First-principles data

Crystal & System & Functional & Remark & Solute binding energy relative to a substitutional site in bulk Cu, negative if bound [eV] \\
\hline
Zr at the [001] Σ13 (320) symmetric tilt grain boundary in fcc Cu & substituting for Cu 2.7 Å from the boundary plane, one solute atom per 0.69 nm² & r²SCAN & this method missed its lab check & -0.90 \\